At the hybrid DFT (HSE06) level, Be substituting for Sn in orthorhombic tin(II) sulfide (No. 62) (1 of 16 replaced) shows a computed largest spacing between adjacent energy levels near the Fermi level of 1.424 eV and a computed highest occupied to lowest unoccupied eigenvalue gap of 1.424 eV. Measurements on undoped SnS (orthorhombic, Pnma) find a band gap of 1.1 eV (approximate). At the hybrid DFT (HSE06) level, Ag₂CuSnSe₄ (No. 121) shows an average DOS within approximately ±0.4 eV of the Fermi level of 0.431 states/eV per atom. According to evGW@r2SCAN, In3Al2GaAs3Sb3 (P31m) has a computed bandgap of 0.60 eV. According to DFT (r2SCAN), Sn substituting for Si (site 1 of 7) in 21R-carborundum (No. 160) (14.3% Sn doping) has a computed largest spacing between adjacent energy levels near the Fermi level of 1.035 eV and a computed highest occupied to lowest unoccupied eigenvalue gap of 1.035 eV. Experiment gives undoped SiC (21R, R3m) a band gap of 2.86 eV (4.2 K, indirect, exciton gap (exciton binding energy not added)). According to DFT (r2SCAN), ZrTiCSe (No. 186) has a length of lattice vector a of 3.380 angstrom and a unit-cell parameter c of 12.11 angstrom. At the DFT (r2SCAN) level, a neutral Al-on-As antisite (site 2 of 2) in GaAl2N2As (P1) (24-atom cell) shows an average outward displacement of the defect's nearest neighbors of -0.193 angstrom and a maximum host-atom displacement of 0.778 angstrom. At the DFT (r2SCAN) level, the (010) In₂Au₂Sn surface (No. 11) (4.7 Å slab) shows an average DOS within approximately ±0.2 eV of the Fermi level of 0.638 states/eV per atom. According to DFT-PBEsol, the (10-11) AlB2-type scandium diboride surface (4.3 Å slab) has an average DOS within approximately ±0.2 eV of the Fermi level of 0.677 states/eV per atom. At the DFT (r2SCAN) level, TiNi₄P₂ (No. 136) shows a heat of formation of -0.73 eV/atom. At the DFT (r2SCAN) level, Ag substituting for Zr in rock-salt ZrN (Fm-3m) (1 in 27) shows an average DOS within approximately ±0.4 eV of the Fermi level of 0.286 states/eV per atom. At the hybrid DFT (HSE06) level, DyCu4In (F-43m) (remark: doubtful: the cells may be in different spin or electronic states, so their differences needn't come from the stated change) shows an average DOS within approximately ±0.4 eV of the Fermi level of 0.729 states/eV per atom, a spin polarization near the Fermi level of -91.90 % and a largest local magnetic moment (spin contribution) of 4.984 μ_B. At the DFT (r2SCAN) level, Co₂₁NiPt₂ (No. 71) shows an average bond length from Ni to its 12 closest atoms of 2.475 angstrom. At the r2SCAN+SOC level, a neutral Mo-on-Ru antisite defect in Nb₂MoRu (No. 123) (simulation box of 32 atoms) shows an average DOS within approximately ±0.4 eV of the Fermi level of 0.472 states/eV per atom. At the PBEsol+D3 level, Al substituting for Zn in ordered Mg₀.₂₅Cd₀.₂₅Zn₀.₅S (No. 121) (1 of 8 replaced) (remark: doubtful: it includes the strain energy of another functional's geometry) shows an energy of substitution of 0.63 eV. According to DFT (LDA), the neutral Se self-interstitial in Cd₃Zn₃S₅Se (No. 1) (simulation box of 24 atoms) has a computed largest spacing between adjacent energy levels near the Fermi level of 0.790 eV and a computed highest occupied to lowest unoccupied eigenvalue gap of 0.790 eV. According to hybrid DFT (HSE06), the (10-10) LuAuIn surface (No. 189) (6.7 Å slab) has an E_vac − E_F of 3.80 eV. According to hybrid DFT (HSE06), PdPtAg2O4 (P2/m) (remark: doubtful: it includes the strain energy of another functional's geometry) has an enthalpy of mixing ΔH_mix from the P2/m end members PdAgO₂ and PtAgO₂ of 43.95 meV per atom. According to DFT (r2SCAN), the (100) TaPt₅ surface (No. 65) (9.8 Å slab) has a mean distance to the closest neighbouring atom of 2.686 angstrom, a slab thickness between the outermost nuclei of 7.803 angstrom and a shortest interatomic distance d_min of 2.638 angstrom. At the hybrid DFT (HSE06) level, the (001) MoRh₂ surface (No. 62) (12.3 Å slab) (remark: doubtful: it includes the strain energy of another functional's geometry) shows a surface energy per unit area of 3.00 J/m2. According to DFT (r2SCAN), Ti₈C₃P₂N₃ (No. 164) has a length of lattice vector a of 3.094 angstrom and a unit-cell parameter c of 21.28 angstrom. At the DFT-PBEsol level, the (10-10) Fr₂ThI₆ surface (No. 164) (14.5 Å slab) shows an electron affinity (EA) of 2.41 eV. According to DFT-PBEsol, a neutral Ga-on-Zn antisite (site 3 of 3) in La2Zn4GaAl3 (P-4m2) (30-atom cell, from the pure elements) has a defect formation enthalpy ΔH_f of -0.26 eV. According to DFT (r2SCAN), a neutral Sb monovacancy (8-fold site) in CuZr₂Sb₃ (No. 115) (24 atoms per supercell, pure elements as reference) has a defect formation enthalpy ΔH_f of 3.32 eV. According to DFT (LDA), a neutral W monovacancy in W₂TiMoTe₈ (No. 1) (24 atoms per supercell, pure elements as reference) (remark: doubtful: it includes the strain energy of another functional's geometry) has a defect formation enthalpy ΔH_f of 2.29 eV. At the HISS level, a (110) slab of BeSnSb₂ (about 11 Å thick, orientation given in the ordered crystal's axes, with phosphorus in place of the outermost antimony) shows a computed smallest direct gap of 0.804 eV. According to DFT (r2SCAN), Nb substituting for Ta (site 3 of 5) in Ta₅W₂CN₆ (No. 156) (20% Nb doping) has an average DOS within approximately ±0.4 eV of the Fermi level of 0.285 states/eV per atom. According to hybrid DFT (HSE06), a neutral Ba monovacancy in Ba₂Au (No. 140) (simulation box of 24 atoms) has an average DOS within approximately ±0.4 eV of the Fermi level of 0.773 states/eV per atom. At the DFT (r2SCAN) level, RuCo₄Ni (No. 38) shows an atomic volume of 11.3 Å³/atom. At the DFT-PBEsol level, Mn substituting for Co in ErCoIn₅ (No. 123) (1 of 4 replaced) shows a length of lattice vector a of 4.531 angstrom, a unit-cell parameter c of 7.375 angstrom, an average nearest-neighbor distance at the 8-coordinate dopant site of 2.722 angstrom and a volumetric strain based on volume per atom of 1.199 %. According to optPBE-vdW, Al₇P₂As₅ (No. 8) has a computed largest spacing between adjacent energy levels near the Fermi level of 1.554 eV and a computed highest occupied to lowest unoccupied eigenvalue gap of 1.554 eV. According to PBEsol+D3, GaB₃N₄ (No. 215) has an electron band mass of 0.53 m0. According to r2SCAN+rVV10, Y substituting for Ti in cubic strontium titanium oxide (1 of 8 replaced) (remark: doubtful) has a total magnetization of the cell of 0.333 μ_B and a largest local magnetic moment (spin contribution) of 0.032 μ_B.